Formula, Symmetry, System, Theory, Result
Ni3Sn, "P6_3/mmc, No. 194", +2.4% [1-100] uniaxial strain, DFT-PBEsol, softest optical mode frequency at q = 0 (negative if unstable) 97.11 cm^-1
1T-PdTe2, -, -, SevenNet-l3i5 (machine-learned potential), softest optical mode frequency at q = 0 (negative if unstable) 71.78 cm^-1
W2Ru3Ag3, "Amm2, No. 38", -, PET-OMAD-S (machine-learned potential), softest optical mode frequency at q = 0 (negative if unstable) 81.10 cm^-1
Sc4AsSe3, Cmmm, +2% biaxial strain in the (001) plane, hybrid DFT (HSE06), softest optical mode frequency at q = 0 (negative if unstable) 82.07 cm^-1
VMn2, "I4/mmm, No. 139", -, DFT-PBEsol, softest optical mode frequency at q = 0 (negative if unstable) 183.6 cm^-1
RbAu2PSe4, I222, at 1.5 GPa, DFT (r2SCAN), softest optical mode frequency at q = 0 (negative if unstable) 12.83 cm^-1
In2Sb2S3Se3, R3m, +2% biaxial strain in the (0001) plane, rVV10, softest optical mode frequency at q = 0 (negative if unstable) 17.71 cm^-1
LaAuZn2Ga, "I-4m2, No. 119", -, hybrid DFT (HSE06), softest optical mode frequency at q = 0 (negative if unstable) 39.23 cm^-1
PtCd5, "P-6m2, No. 187", -, DFT-PBEsol, softest optical mode frequency at q = 0 (negative if unstable) 27.05 cm^-1; phonon contribution to the basal-plane electrical resistivity at 300 K 16.48 micro-ohm cm; c-axis electron-phonon resistivity at 300 K 12.79 micro-ohm cm; mean free path l_e of conduction electrons at 300 K 9.725 nm
WGe2, "I4/mmm, No. 139", "+1.5% strain along [100], no Poisson relaxation", DFT-PBEsol, softest optical mode frequency at q = 0 (negative if unstable) 163.5 cm^-1
AcTlSe2, "R-3m, No. 166", -, PET-OMat-S (machine-learned potential), softest optical mode frequency at q = 0 (negative if unstable) 34.22 cm^-1
BaTl2Te4, "Cccm, No. 66", -, DFT (r2SCAN), softest optical mode frequency at q = 0 (negative if unstable) 24.14 cm^-1
Ta4Mo, "R-3m, No. 166", "+2.25% strain along [11-20], no Poisson relaxation", DFT (r2SCAN), softest optical mode frequency at q = 0 (negative if unstable) 116.8 cm^-1
La2YFe3Si6, C2/m, +3.38% shear strain between [100] and [010], DFT-PBEsol, softest optical mode frequency at q = 0 (negative if unstable) 104.3 cm^-1
Nb3Mo3Al2, "Pmm2, No. 25", -, MACE-MPA-0 (machine-learned potential), softest optical mode frequency at q = 0 (negative if unstable) 105.3 cm^-1
AgCuZnGeTe4, "I-4, No. 82", +0.75% (001) biaxial strain, DFT-PBEsol, softest optical mode frequency at q = 0 (negative if unstable) 40.70 cm^-1
LaCO3F, "P-62m, No. 189", sheared by +2.4% between the [0001] and [11-20] axes, DFT-PBEsol, softest optical mode frequency at q = 0 (negative if unstable) 53.50 cm^-1; mean high-frequency relative permittivity 3.364; direction-averaged n(0) 1.834
hexagonal Al4SiC4, -, "+3% strain along [1-100], no Poisson relaxation", hybrid DFT (HSE06), softest optical mode frequency at q = 0 (negative if unstable) 84.49 cm^-1
RhBr3, "C2/m, No. 12", at a pressure of 4 GPa, rVV10, softest optical mode frequency at q = 0 (negative if unstable) 73.96 cm^-1
YAu2Ge2, "I4/mmm, No. 139", -, PET-OMAD-S (machine-learned potential), softest optical mode frequency at q = 0 (negative if unstable) -32.95 cm^-1
NbRh2, "Cmcm, No. 63", -, SevenNet-0 (machine-learned potential), softest optical mode frequency at q = 0 (negative if unstable) 74.18 cm^-1
BaCu2As2, "P4/nmm, No. 129", -, HISS, softest optical mode frequency at q = 0 (negative if unstable) 70.03 cm^-1
MgHg2Te3, "Cmc2_1, No. 36", -, PET-OMAD-S (machine-learned potential), "softest optical mode frequency at q = 0 (negative if unstable) 15.60 cm^-1; direction-averaged lattice contribution to the thermal conductivity at 300 K 0.411 W/(m K); isotopically pure lattice thermal conductivity κ_pure at 300 K, averaged over x, y and z 0.412 W/(m K)"
HfTaSi2C4, P3m1, -, SevenNet-0 (machine-learned potential), softest optical mode frequency at q = 0 (negative if unstable) 52.49 cm^-1
Lu2Mn3NiGe4, "C222, No. 21", -, DFT-PBEsol, softest optical mode frequency at q = 0 (negative if unstable) 68.22 cm^-1
AgAuS2, "C2/m, No. 12", -1% [100] uniaxial strain, r2SCAN+D3(BJ), softest optical mode frequency at q = 0 (negative if unstable) 41.55 cm^-1
Cd4MgS4Se, R3m, +2.4% biaxial strain in the (11-20) plane, DFT (r2SCAN), softest optical mode frequency at q = 0 (negative if unstable) 29.24 cm^-1
Sn2TiS3Se3, "P3m1, No. 156", at a pressure of 2 GPa, rVV10, softest optical mode frequency at q = 0 (negative if unstable) 25.04 cm^-1
Ga2AlB2P5, "Cm, No. 8", -, MACE-MPA-0 (machine-learned potential), softest optical mode frequency at q = 0 (negative if unstable) 83.13 cm^-1
CdBe5S4Te2, "P3m1, No. 156", -, SevenNet-0 (machine-learned potential), softest optical mode frequency at q = 0 (negative if unstable) 25.48 cm^-1
ScCl3, "Pm-3m, No. 221", -, DFT (LDA), softest optical mode frequency at q = 0 (negative if unstable) 73.18 cm^-1; mean high-frequency relative permittivity 3.768; direction-averaged n(0) 1.941; linear birefringence (e-ray index minus o-ray index) 0.000
Ag2HgGeS4, "I-42m, No. 121", -, hybrid DFT (HSE06), softest optical mode frequency at q = 0 (negative if unstable) 30.04 cm^-1